Simulation summary

harmonic transition-state theory on r2SCAN+rVV10//rev-vdW-DF2 predicts that Rh(C₂H₅)F₂(a) → Rh(C₂H₅)F(a) + F(a) on RhAl(110)-Al/Rh (remark: the same calculation in rev-vdW-DF2 missed its lab check on barriers) has a base-10 logarithm of the forward reaction rate constant in s⁻¹ at 200 °C of 7.3, a base-10 logarithm of the forward reaction rate constant in s⁻¹ at 300 °C of 8.2, a base-10 logarithm of the forward reaction rate constant in s⁻¹ at 400 °C of 8.9 and a common logarithm of the rate constant of the back reaction in s⁻¹ per site, at 300 °C and unit coverages of 7.2. r2SCAN + transition-state theory with a kT/h prefactor predicts that an O vacancy near the interface of amorphous SiO2 on amorphous InGaZnO4 (model 2) (3.4 Å into the amorphous InGaZnO4 from interface 2, total charge +2, reaction: H in the O vacancy + H on a nearby anion → the vacancy + H2) (remark: one path at one site in one model; not checked against measurements) has a base-10 logarithm of the zero-point-corrected forward rate in s⁻¹ at 125 °C of -5.8 and a base-10 logarithm of the zero-point-corrected forward rate in s⁻¹ at 400 °C of 2.1. ωB97M-V//ωB97X-D3(BJ) predicts that the gas-phase dissociation NiOF⁺ → NiF + O⁺ (remark: not checked against measurements; unsure, as CCSD(T) disagrees; the double hybrid and the other functionals disagree; a ground state's spin is unsure) has a fragmentation energy at 0 K of 6.00 eV. HSE06 hybrid DFT gives wurtzite AlN alloyed with Ca and Ta at 25% and 12.5% of the cation sites, respectively (relaxed lattice parameters and positions (zero stress), one Al₃₀Ca₁₂Ta₆N₄₈ SQS, no configurational averaging) a static dielectric tensor component ε11 = ε22 at constant strain (3 ∥ c) of 10.87 and a clamped static relative permittivity along the c axis of 13.26. r2SCAN + T-matrix and Boltzmann transport gives C on In's site in zinc-blende InAs (space group F-43m) (charge +1, no free-carrier scattering, 1e20 defects/cm³) (remark: this method missed its lab check on dopants that give free carriers; the defect's scattering is probably a little low; the host's gap nearly or wholly closes in this functional) an average phonon-defect relaxation rate 1/τ at 0.5 THz, force-constant change only of 0.045 ns⁻¹, an average phonon-defect relaxation rate 1/τ at 1 THz, force-constant change only of 2.7 ns⁻¹, an average phonon-defect relaxation rate 1/τ at 1.5 THz, force-constant change only of 42 ns⁻¹ and an average phonon-defect relaxation rate 1/τ at 2 THz, force-constant change only of 78 ns⁻¹. harmonic free energies on RPBE//rev-vdW-DF2 gives a layer of PF₃ adsorbed on the nickel/silicon-terminated (010) face of NiSi (indexed with b < a < c) (surface cell area 1.16 nm²) (remark: not checked against measurements; rough, and ignores reactions) an equilibrium areal density of the adsorbate at 200 °C and a PF₃ pressure of 10 Pa of 0.0 per nm², an equilibrium areal density of the adsorbate at 300 °C and a PF₃ pressure of 10 Pa of 0.0 per nm² and an equilibrium areal density of the adsorbate at 400 °C and a PF₃ pressure of 10 Pa of 0.0 per nm². rev-vdW-DF2 predicts that ZnCl₂ on unpassivated, bare Cu(111) (coverage 1.14 per nm², reacted: split into ZnCl (on Cu) and Cl (on Cu), 1 Zn-Cl bond opened) (remark: the same calculation in r2SCAN+rVV10 missed its lab check; other products may be lower) has an adsorption energy of the reacted state relative to the gas-phase molecule (negative if exothermic) of -1.56 eV. DFT (PBEsol) predicts that anatase-phase TiO₂ with 2 Lu substituted for Ti and 1 O atom removed in a cell of 12 formula units (lowest in energy of the arrangements tried, cell shape and volume relaxed, space group P1, parent anatase cell axes with a ≤ b) (remark: not checked against measurements) has a lattice parameter a of 3.777 angstrom, a unit cell parameter b of 3.879 angstrom, a cell length c of 9.935 angstrom, a V/Z of 36.39 Å^3 and a greatest deviation of any interaxial angle from 90° of 0.7 °. CCSD(T)//ωB97X-D3(BJ) predicts that the formation of the SeO⁺/F⁻ ion pair in electron collisions with free SeOF molecules (remark: not checked against measurements) has a thermochemical threshold Eth(0 K) of 9.93 eV. r2SCAN meta-GGA predicts that an O atom (bonded to 2 In and 2 Zn; 3.58 Å from the defect) at interstitial H (charge -1; as a hydroxyl; nearest metals Ga at 2.4 Å, Zn at 2.5 Å, Zn at 2.6 Å, Ga at 2.8 Å and Ga at 3.0 Å) in amorphous In-Ga-Zn oxide (In:Ga:Zn = 1:1:4) (remark: not checked against measurements; a learned potential made the glass; it may ionize in a larger cell; metals trap two of the electrons, and in HSE06 such forms are almost never as stable as charge +1; without the cell's charged background, about 0.2 eV higher per unit of positive charge; with the core hole its sign may differ) has an initial-state O 1s core-level shift (CLS) from the mean O binding energy in the defect-free film of 0.02 eV and an initial-state O 1s core-level binding energy shift relative to the same atom in the defect-free structure of 0.23 eV. PBE0-D3(BJ) gives the gas-phase reaction ZrH4 + H2O → ZrH3(OH) + H2 (remark: not checked against measurements; the reactants first form a complex; the barrier from the reactants' complex may be much higher) a ΔH^‡ at 298 K for one step, referenced to isolated reactants of -63.7 kJ/mol and an entropy of the transition state relative to the separated reactants at 298 K and 1 bar, single step of -120 J/(mol K). r2SCAN meta-GGA gives a Ga atom (neighbours O at 1.80, 1.81 and 1.84 Å; H at 1.70 Å; nearest metal Zn at 3.02 Å; 1.7 Å from the defect) at an O vacancy holding one H (charge -1; as H on metal; the missing O was bonded to 1 In, 1 Ga and 2 Zn; nearest metals Ga at 1.9 Å, Zn at 2.1 Å, In at 2.3 Å, Ga at 2.4 Å and Zn at 2.5 Å) in amorphous InGaZnO4 (cooled at 270 K/ps) (remark: not checked against measurements; a learned potential made the glass; metals trap two of the electrons, and in HSE06 such forms are almost never as stable as charge +1; without the cell's charged background, about 0.2 eV higher per unit of positive charge; with the core hole its sign may differ) an initial-state Ga 1s core-level shift (CLS) from the mean Ga binding energy in the defect-free film of 0.15 eV and an initial-state Ga 1s core-level binding energy shift relative to the same atom in the defect-free structure of 0.49 eV. r2SCAN meta-GGA gives O-vacancy defect near the interface of an amorphous ZrO₂ film on amorphous Al₂O₃ (at a depth of 0.1 Å in amorphous Al₂O₃ from interface 1, with 1 Al and 2 Zr nearest neighbors) (remark: one site in one model; shallow levels aren't counted; the defect moves or rebonds away from this site; a lower structure may be missing) a stable charge state at the a-ZrO₂ VBM of 2 e and a charge state of lowest formation energy at the conduction band minimum of amorphous ZrO₂ of 1 e. LDA on r2SCAN+rVV10 geometries gives a Pca2_1 HfO₂ (001) slab in vacuum (6 cation layers) (polar c axis, 1×2 cell, 2 OH⁻ on the P+ face and 2 H⁺ on the P− face, 1 Ba_Hf + 1 V_O per 52 Å² cell, Ba in the outermost cation layer of the P− face) (remark: not checked against measurements) a solution energy (taking up rock-salt BaO and giving off monoclinic HfO2) of -2.342 eV per Ba. DFT (PBEsol) gives diffusion of the pair of substitutional Ge and a vacancy on Si sites along the Σ5 (310)[001] symmetric tilt grain boundary in diamond-cubic Si (with charge 0) (remark: not checked against measurements; not relaxed in its magnetic state) a ΔE_seg (reference: same defect in bulk Si, < 0 favors segregation) of -1.37 eV. DFT (PBEsol) predicts that Nb at the (10-11)[1-210] symmetric tilt grain boundary in hcp Ru (one solute atom per 0.66 nm²) (remark: only its sign in r2SCAN was checked against measurements) has a free-surface minus interface segregation energy per solute atom (Rice-Wang, negative = embrittling), with the solute at its as-cleaved surface site of 0.15 eV. scalar-relativistic r2SCAN gives a free pair of neutral sodium and ruthenium atoms (lowest-energy state found, zero impact parameter, as a function of c.m. collision energy) (remark: not checked against measurements) a turning-point distance for a collision energy of 1 eV of 1.950 angstrom, a turning-point distance for a collision energy of 3 eV of 1.768 angstrom, a turning-point distance for a collision energy of 10 eV of 1.484 angstrom, a turning-point distance for a collision energy of 30 eV of 1.233 angstrom, a turning-point distance for a collision energy of 100 eV of 0.956 angstrom and a turning-point distance for a collision energy of 300 eV of 0.708 angstrom. DD-PBE0 on HSE06 geometries predicts that a Fe atom occupying a Hf lattice site (Fe_Hf) in HZO (space group Pc) (polar orthorhombic phase, Hf and Zr in alternate (001) planes, charge 0, spin 3, about C1 symmetry, nucleus: Fe with 6 O at 2.03 to 2.09 Å, part of the defect and with the most spin) (remark: a lower, rearranged state exists) has a Voronoi spin population of the atom of 4.263 electrons. rev-vdW-DF2 gives F2 adsorbed on bare Mo(110) (coverage 0.89 per nm², reacted: split into 2 × F (on Mo), 1 F-F bond opened) a shortest bond length between an F atom of the adsorbate and an Mo atom of the surface of 2.13 angstrom. harmonic transition-state theory on optB88-vdW//rev-vdW-DF2 predicts that CH₂(a) → CH(a) + H(a) on TiN(100)-N/Ti (remark: the same calculation in rev-vdW-DF2 missed its lab check on barriers) has a base-10 logarithm of the forward reaction rate constant in s⁻¹ at 200 °C of 3.0, a base-10 logarithm of the forward reaction rate constant in s⁻¹ at 300 °C of 4.7, a base-10 logarithm of the forward reaction rate constant in s⁻¹ at 400 °C of 6.0 and a common logarithm of the rate constant of the back reaction in s⁻¹ per site, at 300 °C and unit coverages of 9.8. r2SCAN on HSE06 geometries gives Al on Zn's site next to a vacancy of Zn in wurtzite ZnO (space group P63mc) (charge +1, spin 1, about Cs symmetry, nucleus: Al with 4 O at 1.73 to 1.81 Å, part of the defect, 4.8 Å from the atom with the most spin) an aluminum-27 nuclear quadrupole coupling eQV_zz/h of -5.60 MHz and a Voronoi spin population of the atom of 0.000 electrons. r2SCAN+rVV10//rev-vdW-DF2 predicts that the reaction Ir(C2H4)(Cp)* → Ir(Cp)* + C2H4* on Ir(111) (remark: the same calculation in rev-vdW-DF2 missed its lab check; the barrier may be far too high, as the path may not begin at the reactant's lowest pose) has an energy barrier for the surface reaction from the adsorbed initial state of 1.09 eV. r2SCAN on HSE06 geometries predicts that B on Si's site next to interstitial Cu in α-quartz SiO2 (space group P3221) (charge -1, spin 1/2, about C2 symmetry, nucleus: O with 1 B at 1.51 Å, 1 Si at 1.61 Å and 1 Cu at 2.07 Å, 2.07 Å from the atom with the most spin, mean of 2 alike) (remark: this charge is never the stable one; in a test radical the isotropic part was over 25% off the all-electron value) has a ¹⁷O Fermi contact term of -13.9 MHz and a ¹⁷O anisotropic hfi parameter (A∥ − a)/2 of -2.45 MHz. r2SCAN meta-GGA predicts that BaMg₂Si₂ (space group I4/mmm) (after r2SCAN structural relaxation) has a (ρ₀λ)_a, constant mean free path of 59.2 ×10⁻¹⁶ Ω m², a (ρ₀λ)_c, constant mean free path of 78.3 ×10⁻¹⁶ Ω m² and a resistivity scaling figure of merit ρλ (constant-λ approximation, from orientation-averaged σ) of 64.4 ×10⁻¹⁶ Ω m². r2SCAN+rVV10 predicts that the band of the Hf-N stretch of N bonded to two C and Hf (mixed with the skeletal bend at CH2 bonded to C and N; the 3rd highest in wavenumber of 3 such; one mode per cell) at the reacting site after the step O-H* + Hf(NEtMe)4 → O-Hf(NEtMe)3* + HNEtMe on Ge(100)-(2×1) surface made up of H–Ge–Ge–OH dimers with all OH groups on one side of the row (cell area 1.3 nm²) (remark: the product may have lower forms) has an average length of the stretching bonds of 2.082 angstrom, a bond-parallel Cartesian force constant k∥ between the two bonded atoms of 14.4 eV/Å² and a proportion of the band due to the named motion of 29 %. r2SCAN meta-GGA predicts that tantalum (space group Im-3m) (sheared along [11-1] on (123), cell otherwise free to relax) has a relative change in shear-plane spacing at 24.5% shear strain of 0.9 %, a relative change in shear-plane spacing at 24.9% shear strain of 1.0 %, a relative change in shear-plane spacing at 25.4% shear strain of 1.2 % and a relative change in shear-plane spacing at 26.2% shear strain of 1.6 %. a collision-limit estimate on ωB97M-V//PBE0-D3(BJ) gives the gas-phase reaction Ir(MeCp)(C2H4)2 → Ir(C2H4)2 + MeCp (remark: not checked against measurements) a log10(k∞,max/s⁻¹) at 200 °C of -17.7, a log10(k∞,max/s⁻¹) at 300 °C of -11.0 and a log10(k∞,max/s⁻¹) at 400 °C of -6.3. PBEsol with a finer k-mesh on r2SCAN+rVV10 geometries gives a polar Pca2_1 Hf₀.₅Zr₀.₅O₂(001) slab between the (0001) faces of two hafnium electrodes shorted together (single-domain ordered-alloy slab with 8 cation planes, hexagonal close-packed hafnium strained to match it, abrupt contacts, P = 0 for cubic fluorite) (remark: the same calculation in r2SCAN+rVV10 missed its lab check; the electrode is strained by up to 5.1%; includes any change in the interface's bonding) a change in electron barrier height on polarisation reversal (pointing away from the electrode minus towards it) of -0.38 eV. r2SCAN+rVV10 predicts that one V atom on a perfect, vacancy-free 1T-HfS₂ ML sheet (freestanding) (adatom at its adsorption site, supercell with 48 sheet atoms) (remark: the spin state depends on the k-mesh) has an E_HOMO vs. vacuum level on the side with the atom of -4.88 eV and a LUMO energy relative to the vacuum level on the atom's side of -4.72 eV. LAK on r2SCAN geometries predicts that an O atom (bonded to 2 Ga and 2 Zn; 3.87 Å from the defect) at an O vacancy holding one H (charge +1; as H on metal; the missing O was bonded to 3 Ga; nearest metals Ga at 1.8 Å, Ga at 2.0 Å, Ga at 2.3 Å, Zn at 3.2 Å and Ga at 3.3 Å) in amorphous Ga-Zn oxide (Ga:Zn = 2:1) (remark: such values missed their lab check; a learned potential made the glass; the sign means little, as η is near 1) has an electric quadrupole coupling constant C_Q of the O-17 nucleus of -2.23 MHz. HSE06 hybrid DFT gives a Mn atom occupying an In lattice site (Mn_In) in bixbyite indium oxide (space group Ia-3) (lowest formation energy configuration for each q) (remark: its two charges lie on unlike sites or axes; not checked against measurements) a (0/+) charge transition level above the VBM of 1.87 eV, a shift per unit pressure of the (+1/0) defect level measured from the valence band edge, ET − EV of 30 meV/GPa and a rate of change with pressure of EC − ET for the (+1/0) level of 7 meV/GPa. HSE06 ΔSCF gives a Ga atom (bonded to 3 N at 1.93 to 1.94 Å; 2.0 Å from the defect's centre; 5.9 Å into the GaN from the interface at the Ga face (0001) of GaN) at an N vacancy (charge +1; 5.9 Å into the GaN from the interface at the N face (000-1) of GaN) in a stack of SiO₂/GaN system (polar GaN orientations) (remark: atoms' shifts narrowly missed their lab check; one small model of the interface) a defect-induced shift in the Ga 2p binding energy of the same atom of 0.63 eV.